DFT results

According to RPBE, the (1 0 0) facet of rock-salt titanium mononitride has an E$_{ads}$(N) from RPBE of 1.32 eV.